Computed values

Task: estimate the PET-OMat-S (machine-learned potential) result for Hf4Nb in P-3m1, No. 164 (pressurized to 2 GPa).
Answer: volume 21 Å³/atom

Task: estimate the GGA-PBEsol result for lithium bismuthate in R-3c, No. 167 (-3% biaxial strain parallel to (0001)).
Answer: strain normal to the (0001) plane 3.001 %